At the optB86b-vdW level, R_h^h-stacked bilayer MoS2 (AbA AbA) (at -2% biaxial strain, sites lettered from the bottom, anions in capitals) (remark: not checked against measurements; sensitive to the choice of valence shells) shows an energy relative to AbA BcB stacking of 63.51 meV per unit cell and a van der Waals gap (distance between facing atomic planes) of 3.645 Å. According to r2SCAN+rVV10, the reaction HBpin → B(pin)* + H* (HBpin = pinacolborane) on clean TiN(100) (1.16 nm² cell) has a transition-state Bader charge of the reacting Ti atom of 1.81 e, a transition-state Bader charge of the reacting B atom of 2.31 e and a transition-state Bader charge of the reacting H atom of -0.54 e. According to r²SCAN, a substitutional F impurity at the O site (F_O) in sinoite (Si2N2O) (charge -1) (remark: such values missed their lab check; the frozen core may make Si's shifts 10 to 20% too large) has an initial-state Si 2p core-level binding energy shift relative to the pristine crystal for an atom 3.9 Å from the defect center (higher value of 2 inequivalent site types at that distance) of -0.59 eV. At the harmonic transition-state theory on optB88-vdW//rev-vdW-DF2 level, the reaction CHCHCHCHCHCH* → CHCHCHCHCHC* + H* on Ni(111) (remark: the same calculation in rev-vdW-DF2 missed its lab check on barriers) shows a log10 of the forward rate constant in s⁻¹ at 200 °C of 7.5, a log10 of the forward rate constant in s⁻¹ at 300 °C of 8.5, a log10 of the forward rate constant in s⁻¹ at 400 °C of 9.3 and a log10(k_rev/s⁻¹) at 300 °C, per site at unit coverages of 7.9. At the optB88-vdW//rev-vdW-DF2 level, NCCN_ad → 2 CN_ad on Mo(321) (remark: not checked against measurements) shows a ΔE_rxn (species adsorbed separately) of -1.33 eV. According to r2SCAN+rVV10, a surface Hf atom (bonded to 6 O, and to N of the adsorbate; 1.5 Å below the adsorbate-free surface's top heavy atom) beside the adsorbed product of the step O-H* + O-Hf(NMe2)3* → (O)2Hf(NMe2)2* + HNMe2 (earlier: Hf(NMe2)4 binds at O-H and loses NMe2 as HNMe2) on hydroxylated monoclinic HfO2(-111) surface (2.3 terminal OH/nm², 2.3 bridging OH/nm²) (coverage 0.76 per nm²) (remark: the product may have lower forms) has a shortest Hf–O bond length of 2.09 Å, a maximum Hf–O bond length of 2.20 Å and a r(Hf_surf–N_ads) of 2.32 Å. At the r2SCAN+rVV10 level, the reaction Al-O + NH3 → Al-NH2 + H-O of one molecule with one Al-O bond in Zr2Al2O7 with an amorphous structure (at one 1.85 Å bond picked as typical, with the attacked Al bonded to 6 O, and the leaving O to 2 Al and 1 Zr at angles of 111° and 114° to the bond, in the product) (remark: a learned potential made the glass; other bonds change too; the attacked bond doesn't fully break) shows a separation between the Al under attack and the departing O of 1.93 Å, a d(Al–N) between the attacked atom and the N from the molecule of 1.95 Å, a distance between the attacking molecule's nitrogen and the transferring hydrogen of 2.45 Å and an O···H distance (leaving atom to transferred atom) of 1.00 Å. According to HSE, Hf2PbC in P63/mmc (remark: not checked against measurements) has a G/A (ballistic) across (0001) of 0.262 ×10¹⁵ S/m², a G/A (ballistic) across (10-10) of 0.664 ×10¹⁵ S/m², a G/A (ballistic) across (11-20) of 0.668 ×10¹⁵ S/m², a G/A (ballistic) across (10-11) of 0.657 ×10¹⁵ S/m² and an orientation-averaged ballistic conductance per unit area of 0.566 ×10¹⁵ S/m². At the r2SCAN+rVV10 level, Ru cluster with 3 atoms on Pt(111) (lowest form found, unreacted with the surface) (remark: this method missed its lab check; includes a change of the slab's own moment; the program warned about an electronic state; its magnetic state differs between methods) shows a binding energy per atom relative to isolated adatoms (positive = bound) of 0.34 eV and a dissociation energy for loss of one atom as an isolated adatom of 0.81 eV. At the PBEsol ΔSCF on r2SCAN+rVV10 geometries level, a Cl atom (bonded to Si of the surface; one of 2 alike) of reacted ZrCl4 (split into Cl2Zr (on Si) and 2 × Cl (on Si)) on adsorbate-free Si(100) with buckled Si-Si dimers in a p(2×2) arrangement (coverage 0.85 per nm²) (remark: not checked against measurements; other products may be lower) shows a chemical shift ΔE_b of the chlorine 2p3/2 binding energy relative to chlorine bonded to zirconium in ZrCl4 vapour of -2.16 eV. According to ωB97M-V//ωB97X-D3(BJ), the gas-phase dissociation Ir(EtCp)(CO)2⁺ → Ir(EtCp)(CO)⁺ + CO (remark: not checked against measurements; far from the other functionals) has a 0 K dissociation energy of 2.31 eV. At the a collision-limit estimate on CCSD(T)//PBE0-D3(BJ) level, the gas-phase reaction IrCp(CO)(NCMe) → IrCp(NCMe) + CO (NCMe: acetonitrile) (remark: not checked against measurements) shows a log10 of the upper limit to the high-pressure-limit rate constant (s⁻¹) at 200 °C of -10.7, a log10 of the upper limit to the high-pressure-limit rate constant (s⁻¹) at 300 °C of -5.6 and a log10 of the upper limit to the high-pressure-limit rate constant (s⁻¹) at 400 °C of -1.9. According to PBE0-D3(BJ)//ωB97X-D3(BJ), the gas-phase dissociation HfCl3(SMe) → HfCl2(SMe) + Cl (remark: not checked against measurements) has a dissociation energy at 0 K of 5.26 eV. At the rev-vdW-DF2 level, Si2H6_ad → 2 SiH3_ad on Cu(111) (remark: this method missed its lab check; an adsorbate has partly split; it probably has a faster way to split) shows a reaction barrier measured from the adsorbed reactant of 0.07 eV. According to r²SCAN, a freestanding 1.21-nm-thick (100)-oriented thin film of TaAs in I41md, tetragonal (7 atomic layers, 300 K, current along [010]) (remark: not checked against measurements; magnetic here, unlike the bulk, perhaps spuriously; functionals differ widely on its moments) has a ballistic conductance per unit width G/W of 2.68 G₀/nm, an area-specific ballistic conductance G_bal/A of 0.172 ×10¹⁵ S/m², a ballistic G/A as a fraction of the bulk value of 4.22, an electrical conductivity normalized to the bulk value for the same constant relaxation time of 2.42 and a majority-spin ballistic conductance fraction G_maj/(G_maj + G_min) of 57 %. At the r2SCAN + Boltzmann transport with electron-phonon scattering level, Na in P63/mmc shows a phonon-limited electrical resistivity along a at 295 K of 2.78 μΩ·cm, an electron-phonon resistivity at 295 K along [001] of 2.77 μΩ·cm, a phonon-limited electrical resistivity at 295 K from the direction-averaged conductivity of 2.78 μΩ·cm and an EMFP at 295 K (ρλ product / phonon-limited resistivity) of 51.5 nm. At the r2SCAN+rVV10 level, a freestanding (-111)-oriented monoclinic ZrO2 (P21/c) thin film with a thickness of 6 cation layers (bare, doped with 1 Sr for Zr and 1 O vacancy per 44 Å² cell, dopants in the outermost cation layer) (remark: not checked against measurements) shows a mean CN_eff(Sr) of 5.0, a mean Sr–ligand bond length of 2.436 Å, an avg. Sr partial charge (Bader) of 1.64 e, a nearest oxygen vacancy–strontium distance of 1.95 Å and an average change in bond vectors far from the dopants of 0.00 Å. At the LAK on r2SCAN geometries level, a Ga atom (bonded to 5 O at 1.86 to 2.09 Å) in a-In–Ga–Zn–O with cation ratio In:Ga:Zn = 1:3:2 (defect-free, quenched sample 5) (remark: such values missed their lab check; a learned potential made the glass) shows a NQCC C_Q for Ga-71 of 13.4 MHz. At the PBEsol on HSE06 geometries level, a Si dangling bond (backed by two Si and one O) (charge +1; 1.0 Å into the Si from the Si/SiO2 interface at the channel's lower face; nearest its centre are Si at 0.0 Å, O at 1.6 Å and Si at 2.3 Å) in a stack of HfO2/SiO2 on a (001)-oriented silicon substrate (remark: atoms' shifts narrowly missed their lab check; one small model of the interface) shows an initial-state contribution to the defect-induced Si 2p binding-energy shift of an atom 3.7 Å from the defect's center of 0.30 eV, a mean initial-state Si 2p core-electron binding energy shift (ΔCEBE) induced by the defect on 2 atoms lying 3.8 Å from its centre of 0.30 eV, an initial-state contribution to the defect-induced Si 2p binding-energy shift of an atom 3.9 Å from the defect's center of 0.30 eV, an initial-state contribution to the defect-induced Si 2p binding-energy shift ΔE_B of an individual atom 4.0 Å from the defect center (algebraically lower of 2 distinct shifts at that distance) of 0.26 eV, a defect-induced Si 2p BE shift without final-state effects (one atom 4.0 Å from the defect center, higher signed value of the 2 site types there) of 0.35 eV and an initial-state contribution to the defect-induced O 1s binding-energy shift of an atom 4.1 Å from the defect's center of 0.26 eV. At the RPBE on r2SCAN+rVV10 geometries level, a shorted capacitor of polar (Pca21) Hf0.5Zr0.5O2 (001) between W(110) electrodes (8 cation planes thick, ordered alloy, at -1% biaxial strain, bcc W strained to fit the film, abrupt single-domain model, polarization counted from cubic fluorite) (remark: the same calculation in r2SCAN+rVV10 missed its lab check; includes any change in the interface's bonding) shows a Φ_n(P away from electrode) − Φ_n(P toward electrode) of -0.20 eV. According to GGA-PBEsol, Hf0.5Zr0.5O2, tetragonal, S.G. P42/nmc, 12.5% of cation sites occupied by Ce (clamped to the polar phase's (111) plane at 0% biaxial strain, in its own lowest orientation, one quasi-random Hf14Zr14Ce4O64 cell) (remark: not checked against measurements; the tetragonal cell is distorted, and is tetragonal only on average) has a pseudocubic lattice parameter, shortest axis of 5.111 Å, a pseudocubic lattice parameter b_pc, with a_pc ≤ b_pc ≤ c_pc of 5.123 Å and a largest of the three pseudocubic cell lengths of 5.204 Å. At the HISS level, an In dangling bond (backed by two P and one O) near the interface of HfO2 on In-terminated InP(001) (0.9 Å into the InP from interface 2, the lower cation-terminated (001) face of InP against HfO2, total charge +1, reaction: In-H + H on an anion → bare In + H2) (remark: one path at one site in one model; not checked against measurements) shows an energy of the initial structure minus the summed energies of a lone neutral dangling bond, a gas-phase H2 molecule and a hole at the InP VB maximum of -1.54 eV, a transition state energy (E_TS) with respect to the isolated neutral DB, gaseous H2 and a hole at the InP valence band edge of -1.42 eV and a product-state energy referenced to the neutral dangling bond alone, gaseous H2 and a hole at the valence band edge of InP of -2.21 eV. At the ωB97M-V//ωB97X-D3(BJ) level, the gas-phase dissociative electron attachment e⁻ + ReO2Cl → ReOCl + O⁻ (remark: not checked against measurements) shows a thermodynamic threshold (T = 0 K) of 5.12 eV. At the a collision-limit estimate on ωB97M-V//PBE0-D3(BJ) level, the gas-phase reaction [Y(OtBu)3]2 → 2 Y(OtBu)3 (remark: not checked against measurements) shows a log10 of the upper limit to the high-pressure-limit rate constant (s⁻¹) at 200 °C of -9.7, a log10 of the upper limit to the high-pressure-limit rate constant (s⁻¹) at 300 °C of -3.8 and a log10 of the upper limit to the high-pressure-limit rate constant (s⁻¹) at 400 °C of 0.3.